Compound & Space group & Functional & Remark & Formation energy [eV/atom] \\
\hline
Rb$_{2}$TiBrCl$_{5}$ & I4mm & r²SCAN & - & -2.07 \\
Cu$_{4}$Si & I4/m & PET-MAD-S 1.6 (machine-learned potential) & - & -0.05 \\
Al$_{2}$AsSb & P$\bar{4}$m2 & PET-OMAD-S (machine-learned potential) & - & -0.25 \\
Hf2MgN & Cmcm & mBEEF & doubtful: it includes the strain energy of another functional's geometry & -0.87 \\
Cd4MgTe5 & R-3m & optB88-vdW & doubtful: it includes the strain energy of another functional's geometry & -0.40 \\
Al$_{3}$Sc$_{2}$Au$_{2}$Zn & P$\bar{4}$m2 & OFR2 & doubtful: it includes the strain energy of another functional's geometry & -0.49 \\
ScWO$_{4}$ & Cmmm & r²SCAN & - & -2.85 \\
SrIrFeB$_{2}$ & I$\bar{4}$m2 & RPA@PBEsol & doubtful: it includes the strain energy of another functional's geometry & -0.33 \\
ScAuSn & P6$_{3}$mc & WC & doubtful: it includes the strain energy of another functional's geometry & -0.78 \\
TiWSe$_{2}$Te$_{2}$ & P3m1 & DFT-LDA & doubtful: it includes the strain energy of another functional's geometry & -0.53 \\
Zr2AlC MAX phase & P63/mmc & GGA-PBEsol & - & -0.72 \\
Al$_{2}$BiSbO$_{8}$ & Immm & vdW-DF-C09 & - & -2.05 \\
Co4S3OCl4 & P3m1 & DFT-LDA & doubtful: it includes the strain energy of another functional's geometry & -0.73 \\
LaIn & Cmcm & SG4 & - & -0.47 \\
La$_{2}$YAlO$_{6}$ & R$\bar{3}$ & r²SCAN & - & -3.62 \\
LuIr2 & Fd-3m & WC & - & -0.78 \\
YHSe2 & P21/m & r²SCAN+D3(BJ) & - & -1.37 \\
La2Rh4NiPtB2 & I4/mmm & r²SCAN+rVV10 & - & -0.71 \\
Cs$_{2}$CdH$_{4}$ & I4/mmm & WC & - & -0.28 \\
HfZrSi$_{2}$O$_{8}$ & I$\bar{4}$m2 & GGA-PBEsol & - & -3.24 \\
Au$_{5}$Ni & P4/mmm & PET-OMat-S (machine-learned potential) & - & 0.02 \\
PtS2Cl2 & C2/m & PET-MAD-S 1.6+D3(BJ) (machine-learned potential) & - & -0.56 \\
Sc-Rh-Pt compound ScRhPt2 & P4/mmm & PET-MAD-S 1.6 (machine-learned potential) & - & -1.01 \\
Ga$_{2}$Al$_{2}$In$_{3}$P$_{7}$ & Imm2 & r²SCAN & - & -0.51 \\
Au$_{7}$Cu & Fmmm & SCAN+rVV10 & doubtful: it includes the strain energy of another functional's geometry & -0.01 \\
CuSi$_{2}$P$_{3}$ & Imm2 & SOGGA & - & -0.21 \\
Mg$_{4}$RhCu & I422 & PET-OMat-S (machine-learned potential) & - & -0.28 \\
InGaY$_{4}$N$_{6}$ & Cm & HSE & doubtful: it includes the strain energy of another functional's geometry & -1.10 \\
LiMgPtSb & F$\bar{4}$3m & HSE & - & -0.73 \\
Y$_{2}$PtAg & Fm$\bar{3}$m & LAK & - & -0.79 \\
HfWC & P31m & r²SCAN & - & -0.47 \\
PdAuAgIn$_{2}$ & P3m1 & r²SCAN & - & -0.24 \\